DFT results

Ba5Se3STe (Cm) | DFT (PBEsol) | Ba5Se4Te–Ba5S4Te mixing energy (I4/m endmembers as reference): 2.553 meV/atom
Ba5SeS3Te (Cm) | r2SCAN meta-GGA | Ba5Se4Te–Ba5S4Te mixing energy (I4/m endmembers as reference): 2.740 meV/atom